Calculated properties

| Formula | Symmetry | Case | Method | Remark | Density of states within about 0.4 eV of the Fermi level [states/eV per atom] |
|---|---|---|---|---|---|
| PbMgLi2 | Fm-3m | neutral V_Pb, 32-atom host supercell | PBEsol+D3(BJ) | doubtful | 0.260 |